{"formula": "acetone adsorbed on Si(100)-(2×1), with one Cl on each dimer atom", "case": "coverage 0.85 per nm², reacted: its O on 1 Si, 1 of its C on 1 Si, inserted into a surface bond, and in the surface 1 Si-Si bond opened", "xc": "rev-vdW-DF2//r²SCAN+rVV10", "remark": "not checked against measurements; other products may be lower", "reactive adsorption energy from the gas (negative if exothermic) [eV]": -0.50}
{"formula": "AlMe2(OiPr) adsorbed on Ru(0001), with a full layer of H in fcc hollows", "case": "coverage 0.99 per nm², reacted: split into AlC4H10O (on Ru) and CH4 (with H from the surface, unbound), 1 Al-C bond opened", "xc": "vdW-DF2", "remark": "not checked against measurements; counts from the monomer, though the vapour can be largely dimers; other products may be lower", "reactive adsorption energy from the gas (negative if exothermic) [eV]": -1.50}
{"formula": "TiCl₄ adsorbed on fluorinated bixbyite In₂O₃(111) with 10.1 F per nm²", "case": "coverage 0.56 per nm², reacted: TiFCl4 (with F from the surface, on In and O)", "xc": "ωB97M-V//r²SCAN+rVV10", "remark": "not checked against measurements; one of several forms of this termination; other products may be lower", "reactive adsorption energy from the gas (negative if exothermic) [eV]": -2.04}
{"formula": "Cl₂ on Si₀.₅Ge₀.₅(100)-(2×1):H, one H on every dimer atom", "case": "coverage 0.82 per nm², reacted: split into Cl (on Ge) and Cl (on Si), 1 Cl-Cl bond opened", "xc": "rev-vdW-DF2//r²SCAN+rVV10", "remark": "not checked against measurements; one random arrangement of the alloy; other products may be lower", "reactive adsorption energy from the gas (negative if exothermic) [eV]": -3.20}
{"formula": "EtI adsorbed on bare θ-TaN(0001), ending in Ta", "case": "coverage 1.12 per nm², reacted: split into C2H4 (on Ta), I (on Ta) and H (on Ta), 1 C-H and 1 I-C bonds opened", "xc": "vdW-DF2", "remark": "the same calculation in r2SCAN+rVV10 missed its lab check; the surface is metastable, as it has a lower form; other products may be lower", "reactive adsorption energy from the gas (negative if exothermic) [eV]": -4.06}
{"formula": "atomic H on mono-Cl-terminated Ge(111)", "case": "coverage 0.80 per nm², reacted: HCl (with Cl from the surface, unbound)", "xc": "rev-vdW-DF2//r²SCAN+rVV10", "remark": "not checked against measurements; other products may be lower", "reactive adsorption energy from the gas (negative if exothermic) [eV]": -1.42}
{"formula": "Zr(NMe2)4 adsorbed on amorphous SiO2 with 4.1 OH per nm²", "case": "coverage 0.69 per nm², reacted: ZrC8H26N4 (with H2 from the surface, on O)", "xc": "r²SCAN+rVV10", "remark": "this method missed its lab check; one small patch, and a learned potential made the glass; the surface is metastable, as it has a lower form; other products may be lower", "reactive adsorption energy from the gas (negative if exothermic) [eV]": -3.61}
{"formula": "HBr/hydroxylated m-ZrO₂(1̄11), bridging OH density 4.5 nm⁻²", "case": "coverage 0.75 per nm², reacted: split into Br (on Zr) and H (on O), 1 Br-H bond opened", "xc": "RPBE-D3//r²SCAN+rVV10", "remark": "not checked against measurements; other products may be lower", "reactive adsorption energy from the gas (negative if exothermic) [eV]": -1.75}
{"formula": "acetic acid adsorbed on hydroxylated monoclinic HfO2(-111), with 2.3 terminal OH and 2.3 bridging OH per nm²", "case": "coverage 0.76 per nm², reacted: split into C2H3O2 (on Hf) and H (on O), 1 O-H bond opened", "xc": "r²SCAN+rVV10", "remark": "not checked against measurements; other products may be lower", "reactive adsorption energy from the gas (negative if exothermic) [eV]": -2.51}
{"formula": "XeF₂ on the hydroxylated (001) facet of anatase-phase TiO₂ carrying 4.7 terminal OH groups per nm²", "case": "coverage 0.78 per nm², reacted: split into Xe (unbound) and 2 × F (on Ti), 2 Xe-F bonds opened", "xc": "rev-vdW-DF2//r²SCAN+rVV10", "remark": "not checked against measurements; the real surface's reconstruction is left out; other products may be lower", "reactive adsorption energy from the gas (negative if exothermic) [eV]": -1.63}
{"formula": "W(CO)6 adsorbed on β-Si3N4(0001) with 6.0 NH2 and 6.0 NH per nm²", "case": "coverage 0.67 per nm², reacted: WC6H2NO6 (with NH2 from the surface, on Si)", "xc": "ωB97M-V//r²SCAN+rVV10", "remark": "not checked against measurements; other products may be lower", "reactive adsorption energy from the gas (negative if exothermic) [eV]": -0.32}
{"formula": "Si2H6 adsorbed on hydroxylated wurtzite ZnO(10-10), with 3.0 terminal OH, 3.0 bridging OH and 3.0 H2O per nm²", "case": "coverage 0.75 per nm², reacted: split into SiH3 (on O) and SiOH4 (with OH from the surface, unbound), 1 Si-Si bond opened", "xc": "r²SCAN+rVV10", "remark": "not checked against measurements; electrons probably enter the slab's conduction band, so it's sensitive to the cell and method; other products may be lower", "reactive adsorption energy from the gas (negative if exothermic) [eV]": -0.20}